| compound | space group | theory | splitting of the conduction edge between the spins by G0W0 from HSE06 with spin-orbit coupling [eV] | band gap by G0W0 from HSE06 with spin-orbit coupling [eV] | margin from the conduction edge up to the lowest empty d level by G0W0 from HSE06 with spin-orbit coupling [eV] |
|---|---|---|---|---|---|
| O'3-sodium nickel oxide | - | spin-polarised G0W0 from HSE06 (with r2SCAN+U's spin-orbit coupling added) | 0.00 | 2.76 | 0.00 |
| CuMnVO4 | Cmcm | spin-polarised G0W0 from HSE06 (with r2SCAN+U's spin-orbit coupling added) | 0.00 | 2.44 | 0.00 |
| SnVO4 | Cmmm | spin-polarised G0W0 from HSE06 (with r2SCAN+U's spin-orbit coupling added) | 0.62 | 2.80 | 0.00 |
| delafossite cuprous ferrite | - | spin-polarised G0W0 from HSE06 (with r2SCAN+U's spin-orbit coupling added) | 0.00 | 1.76 | 0.00 |
| K2Fe4O7 | P-31m | spin-polarised G0W0 from HSE06 (with PBEsol+U's spin-orbit coupling added) | 0.00 | 4.07 | 0.00 |